Simulation summary

PET-OMat-S (machine-learned potential) run on AlB4P4Sb in I-4 (remark: without LO-TO splitting) finished: maximum zone-center phonon frequency (no LO-TO splitting) = 713 cm^-1